Simulation summary

At the G₀W₀@r2SCAN level, CaAu4Si2 (Cmmm) shows an excited-electron lifetime at 2 eV from one-shot GW of 15.4 fs, an electron inelastic mean free path λ at 2 eV in the G0W0 approximation of 9.6 nm, an electron inelastic mean free path λ at 5 eV in the G0W0 approximation of 1.6 nm, an inelastic lifetime τ of 2 eV holes in the G0W0 approximation of 11.0 fs and a hole IMFP at 2 eV (G0W0) of 6.5 nm.

At the DFT-r2SCAN level, HfSnO4 (P2/c) (temperature: 300) shows a r2SCAN BTE lattice thermal conductivity along c at 300 K of 17.91 W/(m K).

At the r2SCAN+rVV10, from the optical spectrum level, NiInSb (F-43m) shows an intraband plasma frequency of 5.10 eV.

At the a photodiode's simulation (drift-diffusion from r2SCAN+rVV10 and HSE06, with an input set by hand) level, Tl2Sn2S5 (C2/c) (wavelength: 355, thickness: 2000, diameter: 80, bias: 5, gap: HSE06, bands: semilocal, electron mobility: 20, hole mobility: 1.5, permittivity: 10, shift: 0.7) (remark: with an input set by hand) shows a photodetector bandwidth of 1.46 GHz, a quantum efficiency η at λ = 355 nm of 100 %, a product of 3 dB bandwidth and QE of 1.46 GHz and a saturation current density J_sat of 116.0 A/cm².

According to DFT-r2SCAN, NaInS2 (R-3m) has a magnetization M of 0.00 μB/atom.

At the Eliashberg theory (on r2SCAN's linear response, with PBEsol's spin-orbit correction) level, BaLaSn (I4/mmm) shows a ξ0 (clean limit, r2SCAN + any SOC correction) of 216 nm, an electron–phonon coupling constant times mean square phonon energy (r2SCAN, including any spin–orbit correction) of 32 meV² and an ω_log (r2SCAN, with any SOC correction) of 5.9 meV.

According to DFT-r2SCAN, NaZn2InTe4 (I-42m) has a density ρ of 4.90 g cm⁻³, an energy relative to competing phases of 46 meV per atom and a cohesive energy of the solid of 2.55 eV atom⁻¹.

According to an optimally tuned hybrid (PBE-based, with a spin-orbit correction), Tl2Re3S6 (C2/c) has a calculated band gap indirectness (E_dir − Eg) from the optimally tuned hybrid of 0.14 eV.

According to DFT-r2SCAN, TlPt2Se3 (P-3m1) has an average volume per atom of 24.2 Å3/atom.

At the DFT-r2SCAN level, trivanadium heptoxide (I4/mmm) shows a lowest plasma energy Ep over electric-field directions of 0.22 eV, a plasma frequency anisotropy ωp,mid/ωp,max along the principal axes of 0.08, a solar-weighted absorptance of a planar surface of 73 %, a light transmittance τv of a layer of thickness 10 nm under daylight illumination of 77 %, a Q_LSP (−ε′/ε″) at 633 nm of 0.00 and a reflectivity at 633 nm of 16 %.

At the r2SCAN+rVV10 level, a Ba3Sn2(110) slab (P4/mbm) shows a vacuum work function of 2.33 eV.

According to DFT-r2SCAN, Ta3Be2 (P4/mbm) has a bulk elastic modulus of 195 GPa.

According to crystal optics for second-harmonic generation (r2SCAN+rVV10's bands, shifted to HSE06's gap), chalcopyrite In0.5Ga0.5P (wavelength: 10600) has a birefringence at 10600 nm of 0.023 and a minimum phase-matchable second-harmonic wavelength λSH of 2046 nm.

At the DFT-r2SCAN level, a WSi(110) slab (P213) shows a γ_surf of 2.34 J m-2.

According to HSEsol, potassium triniobate (P21/c) has a magnetization M of 0.00 μB/atom.

At the DFT-HSE06 level, Ba3Lu4O9 (R3) shows a static k value of 27.9.